Computed values

## Bi14WO24 [I4/m]
r2SCAN results
electronic DOS at the Fermi energy: 0.21 per eV per atom

## ScNi2Si2 (scandium nickel silicide) [I4/mmm, #139]
r2SCAN results
electronic DOS at the Fermi energy: 0.68 per eV per atom

## zirconium monoarsenide (ZrAs) [R3m, #160]
r2SCAN results
electronic DOS at the Fermi energy: 0.24 per eV per atom

## intermetallic CaAgGa [P-6m2, #187]
r2SCAN results
electronic DOS at the Fermi energy: 0.46 per eV per atom

## MgZnMn4S8 [I-4m2]
r2SCAN results
electronic DOS at the Fermi energy: 0.28 per eV per atom

## BaLa2Co3O9 (barium lanthanum cobalt oxide) [P-3, #147]
r2SCAN+U results
electronic DOS at the Fermi energy: 0.083 per eV per atom

## intermetallic Sc2CuGa2 [C2/m, #12]
r2SCAN results
electronic DOS at the Fermi energy: 0.49 per eV per atom

## intermetallic SrLa5Al3 [P6_3/mcm, #193]
r2SCAN results
electronic DOS at the Fermi energy: 0.95 per eV per atom

## HfZrNiAs (hafnium zirconium nickel arsenide) [P2_1/m, #11]
r2SCAN results
electronic DOS at the Fermi energy: 0.48 per eV per atom

## intermetallic Y4HfPd15 [P4/mmm, #123]
r2SCAN results
electronic DOS at the Fermi energy: 0.27 per eV per atom

## spinel CuCr2Se4
r2SCAN results
electronic DOS at the Fermi energy: 0.34 per eV per atom

## Sr2NiAl4Ge2 (strontium nickel aluminum germanide) [I4/mmm, #139]
r2SCAN results
electronic DOS at the Fermi energy: 0.19 per eV per atom